First-principles data

B2GP-PLYP-D3(BJ)//ωB97X-D3(BJ) gives the gas-phase ion-pair dissociation e⁻ + ReO3Br → ReO2Br⁺ + O⁻ + e⁻ (remark: not checked against measurements) a thermochemical threshold at 0 K of 14.31 eV.

ωB97M-V//ωB97X-D3(BJ) gives the gas-phase dissociative ionization e⁻ + LaOCl → LaCl⁺ + O + 2 e⁻ (remark: not checked against measurements) a thermochemical threshold at 0 K of 13.23 eV.

ωB97M-V//ωB97X-D3(BJ) predicts that the gas-phase electron-impact dissociative ionization CF3CN + e⁻ → F⁺ + CF2CN + 2e⁻ (parent molecule: trifluoroacetonitrile) has a thermochemical threshold at 0 K of 22.45 eV.

B2GP-PLYP-D3(BJ)//ωB97X-D3(BJ) gives dissociative electron ionisation of an isolated SeCl(SH) molecule into SeCl⁺, neutral SH and 2 outgoing electrons (remark: not checked against measurements) a thermochemical threshold at 0 K of 11.60 eV.

PBE0-D3(BJ)//ωB97X-D3(BJ) gives the gas-phase dissociative electron attachment e⁻ + GeF2I2 → GeF2I + I⁻ (remark: not checked against measurements) a thermochemical threshold at 0 K of -0.44 eV.

r²SCAN-D4//ωB97X-D3(BJ) gives dissociative electron ionisation of an isolated TaHF molecule into TaF⁺, atomic hydrogen and 2 outgoing electrons (remark: not checked against measurements; a ground state's spin is unsure) a thermochemical threshold at 0 K of 10.44 eV.

ωB97M-V//ωB97X-D3(BJ) gives the gas-phase dissociative electron attachment e⁻ + ScCl2Br → ScClBr⁻ + Cl (remark: not checked against measurements) a thermochemical threshold at 0 K of 3.45 eV.

B2GP-PLYP-D3(BJ)//ωB97X-D3(BJ) gives the gas-phase dissociative electron attachment e⁻ + CF2Br2 → CF2Br⁻ + Br (remark: not checked against measurements) a thermochemical threshold at 0 K of 0.45 eV.

ωB97M-V//ωB97X-D3(BJ) gives the gas-phase dissociative electron attachment e⁻ + InF(NH2) → InF⁻ + NH2 (remark: not checked against measurements) a thermochemical threshold at 0 K of 0.63 eV.

r²SCAN-D4//ωB97X-D3(BJ) gives the gas-phase ion-pair dissociation e⁻ + CuCl2 → CuCl⁺ + Cl⁻ + e⁻ (remark: not checked against measurements) a thermochemical threshold at 0 K of 9.46 eV.

B2GP-PLYP-D3(BJ)//ωB97X-D3(BJ) gives the gas-phase ion-pair formation e⁻ + Ir(EtCp)(C2H4) → Ir(EtCp)⁻ + C2H4⁺ + e⁻ (remark: not checked against measurements) a thermochemical threshold at 0 K of 12.40 eV.

PBE0-D3(BJ)//ωB97X-D3(BJ) gives the gas-phase dissociative ionization e⁻ + MePO3H2 → CH3PO2OH⁺ (rearranged) + H + 2 e⁻ (parent molecule: methylphosphonic acid) (remark: not checked against measurements) a thermochemical threshold at 0 K of 12.56 eV.

CCSD(T)//ωB97X-D3(BJ) predicts that the gas-phase dissociative electron attachment e⁻ + Sb(OEt)2 → Sb(OEt)⁻ + OEt (remark: not checked against measurements; a structure keeps a stray imaginary mode) has a thermochemical threshold at 0 K of 1.75 eV.

r²SCAN-D4//ωB97X-D3(BJ) predicts that the gas-phase dissociative electron attachment e⁻ + WBr3 → WBr2 + Br⁻ (remark: not checked against measurements) has a thermochemical threshold at 0 K of 0.57 eV.

r²SCAN-D4//ωB97X-D3(BJ) gives the gas-phase dissociative ionization e⁻ + GaMe(NCO) → GaMe + NCO⁺ + 2 e⁻ (remark: not checked against measurements) a thermochemical threshold at 0 K of 14.75 eV.

B2GP-PLYP-D3(BJ)//ωB97X-D3(BJ) gives the gas-phase dissociative ionization e⁻ + RhCl2(OH) → RhCl2⁺ + OH + 2 e⁻ (remark: not checked against measurements; a ground state's spin is unsure) a thermochemical threshold at 0 K of 12.31 eV.

ωB97M-V//ωB97X-D3(BJ) predicts that the F-loss channel forming GeF(NH2)2⁻ in DEA to gaseous GeF2(NH2)2 (remark: not checked against measurements) has a thermochemical threshold at 0 K of 3.35 eV.

PBE0-D3(BJ)//ωB97X-D3(BJ) gives the gas-phase dissociative ionization e⁻ + WMe6 → WMe5 + CH3⁺ + 2 e⁻ (remark: not checked against measurements) a thermochemical threshold at 0 K of 11.43 eV.

PBE0-D3(BJ)//ωB97X-D3(BJ) gives dissociative electron attachment to gas-phase Zn(CF3) giving CF3⁻ and Zn (remark: not checked against measurements) a thermochemical threshold at 0 K of -0.82 eV.

PBE0-D3(BJ)//ωB97X-D3(BJ) predicts that the gas-phase dissociative ionization e⁻ + Si(nPr)F3 → Si(nPr)F2⁺ + F + 2 e⁻ (remark: not checked against measurements) has a thermochemical threshold at 0 K of 13.95 eV.

B2GP-PLYP-D3(BJ)//ωB97X-D3(BJ) gives the gas-phase ion-pair dissociation e⁻ + TaOBr → TaBr⁺ + O⁻ + e⁻ (remark: not checked against measurements; a ground state's spin is unsure) a thermochemical threshold at 0 K of 14.10 eV.

ωB97M-V//ωB97X-D3(BJ) predicts that the gas-phase ion-pair dissociation e⁻ + GeH2(NH2) → GeH(NH2)⁺ + H⁻ + e⁻ (remark: not checked against measurements) has a thermochemical threshold at 0 K of 9.58 eV.

r²SCAN-D4//ωB97X-D3(BJ) gives the gas-phase dissociative electron attachment e⁻ + Ir(C5Me5)(CO) → Ir(C5Me5)⁻ + CO (remark: not checked against measurements; a ground state's spin is unsure) a thermochemical threshold at 0 K of 2.34 eV.

B2GP-PLYP-D3(BJ)//ωB97X-D3(BJ) predicts that the gas-phase dissociative ionization e⁻ + CuCp(PH3) → Cu(PH3) + Cp⁺ + 2 e⁻ (remark: not checked against measurements) has a thermochemical threshold at 0 K of 12.00 eV.

CCSD(T)//ωB97X-D3(BJ) gives the Cl⁻ + Ga channel in DEA to gaseous GaCl (remark: not checked against measurements) a thermochemical threshold at 0 K of 1.19 eV.

B2GP-PLYP-D3(BJ)//ωB97X-D3(BJ) predicts that the gas-phase dissociative ionization e⁻ + GaMe(OiPr) → Ga(OiPr) + CH3⁺ + 2 e⁻ (remark: not checked against measurements) has a thermochemical threshold at 0 K of 10.62 eV.

B2GP-PLYP-D3(BJ)//ωB97X-D3(BJ) predicts that the electron-induced heterolytic cleavage CrO2H2 → Cr(O)H2⁺ + O⁻ with isomerization of the cation in the gas phase (remark: not checked against measurements; the double hybrid and the other functionals disagree; spin-contaminated) has a thermochemical threshold at 0 K of 13.50 eV.

ωB97M-V//ωB97X-D3(BJ) gives the gas-phase dissociative electron attachment e⁻ + CH2I → CH2⁻ + I (remark: not checked against measurements) a thermochemical threshold at 0 K of 2.08 eV.

B2GP-PLYP-D3(BJ)//ωB97X-D3(BJ) gives the gas-phase ion-pair dissociation e⁻ + GeCl2I → GeClI⁺ + Cl⁻ + e⁻ (remark: not checked against measurements) a thermochemical threshold at 0 K of 7.93 eV.

CCSD(T)//ωB97X-D3(BJ) gives the gas-phase dissociative ionization e⁻ + Ti(NMe2) → Ti⁺ + NMe2 + 2 e⁻ (remark: not checked against measurements; a ground state's spin is unsure) a thermochemical threshold at 0 K of 9.90 eV.

B2GP-PLYP-D3(BJ)//ωB97X-D3(BJ) predicts that gas-phase dissociative electron capture by [InCl3(py)] producing [InCl3]⁻ and neutral pyridine (py: pyridine) (remark: not checked against measurements) has a thermochemical threshold at 0 K of -0.92 eV.

r²SCAN-D4//ωB97X-D3(BJ) gives the gas-phase dissociative electron attachment e⁻ + ZnMe2 → ZnMe⁻ + CH3 (remark: not checked against measurements) a thermochemical threshold at 0 K of 2.21 eV.